Compound  Space group  System  Functional  Result
titanium orthosilicate (TiSiO4)  No. 65  nitrogen at the oxygen position (NO) (next to 1 Si and 2 Ti), on 1 of 16 sublattice sites  HSEsol  calculated gap between filled and empty levels 1.650 eV; net spin moment of the cell 1 μB; largest spin moment on one atom 0.529 μB
As4Ga3In2Sb  No. 160  cadmium at the indium position (CdIn) (next to 4 As), 25% Cd doping  BLYP  calculated gap between filled and empty levels 0.000 eV
B2Ga3InP6  No. 156  aluminum at the gallium position (AlGa) (site 2 of 3), on 1 of 9 sublattice sites  PBEsol  calculated gap between filled and empty levels 0.158 eV
AlAs6In5  No. 1  tin at the indium position (SnIn) (site 2 of 5), on 1 of 10 sublattice sites  PBE  calculated gap between filled and empty levels 0.000 eV
S4TiZr  No. 164  biaxially strained by +1% in the (0001) plane  rev-vdW-DF2  calculated gap between filled and empty levels 0.040 eV
Sn7Si  P3m1  neutral Si vacancy, 32-atom cell  PBE  calculated gap between filled and empty levels 0.000 eV
Sn3STe2  P-3m1  -  PBE  calculated gap between filled and empty levels 0.000 eV
In2AlAs2Sb  P3m1  Te substituting for Sb, under -1.6% of biaxial strain in the (0001) plane (on the ordered crystal's own axes), 1 in 4  PBEsol  calculated gap between filled and empty levels 0.000 eV
GeSi3  No. 160  neutral missing silicon atom (VSi) (next to 3 Ge and 1 Si), +1% biaxial strain in the (0001) plane (cubic {111}), 52-atom supercell  PBEsol  calculated gap between filled and empty levels 0.000 eV
AlIrRuTi  No. 35  neutral iridium-on-titanium antisite (IrTi), (110)-oriented, in-plane biaxial strain of +3.6%, supercell size 32 atoms  PBE  calculated gap between filled and empty levels 0.000 eV
S2Se4Sn3  No. 156  bismuth at the selenium position (BiSe) (site 3 of 4), 25% Bi doping  r2SCAN+rVV10  calculated gap between filled and empty levels 0.000 eV
HfS4Si4Zr3  No. 107  nitrogen at the sulfur position (NS) (next to 5 Zr), on 1 of 8 sublattice sites  LAK  calculated gap between filled and empty levels 0.000 eV
hafnium carbide (HfC)  No. 186  nitrogen at the carbon position (NC) (site 1 of 2), 25% N doping  PBE0  calculated gap between filled and empty levels 0.000 eV
TaNb3Sb4  Cm  -  r2SCAN  calculated gap between filled and empty levels 0.000 eV
AsNb2P  No. 9  neutral interstitial phosphorus (P(i)), 32-site supercell  r2SCAN  calculated gap between filled and empty levels 0.000 eV
C2PbSi  No. 156  -  PW91  calculated gap between filled and empty levels 0.065 eV
rhombohedral graphite (C)  R-3m  B substituting for C, under -0.75% of biaxial strain in the (0001) plane, 1 in 32  rev-vdW-DF2  calculated gap between filled and empty levels 0.000 eV
Al6As4PSb  Cm  Ge substituting for Al (site 5 of 6), 1 in 12  PBEsol  calculated gap between filled and empty levels 0.000 eV
copper indium oxide (CuInO2)  No. 194  tin at the indium position (SnIn), 12.5% Sn doping, -3.6% biaxial strain in the (0001) plane  PBEsol  calculated gap between filled and empty levels 0.000 eV
In4P3Sb  No. 215  silicon at the antimony position (SiSb), on 1 of 4 sublattice sites  PBE  calculated gap between filled and empty levels 0.000 eV
Ge3Si13  No. 160  antimony at the germanium position (SbGe) (site 3 of 3), on 1 of 6 sublattice sites  GFN1-xTB (tight binding)  calculated gap between filled and empty levels 0.000 eV
InN2Sc  No. 31  carbon at the nitrogen position (CN) (next to 1 In and 3 Sc), on 1 of 16 sublattice sites  AM05  calculated gap between filled and empty levels 0.196 eV
GeSi5Sn2  No. 8  neutral interstitial silicon (Si(i)), 32-site supercell  PW91  calculated gap between filled and empty levels 0.093 eV
HfSSe3Sn  No. 156  antimony at the selenium position (SbSe) (site 1 of 3), on 1 of 12 sublattice sites  HSE06  calculated gap between filled and empty levels 0.000 eV